## Hf2ON2 in P1
r2SCAN + spin-orbit coupling results
spin-splitting energy ΔE (VB): 39 meV
SOC-induced conduction-band spin splitting: 0.00 meV